First-principles data

AuMgRbTe<sub>2</sub> in I-4m2 by DFT (PBEsol) (remark: doubtful) -> average high-frequency dielectric constant 8.312, zero-frequency electronic refractive index (directional average) 2.883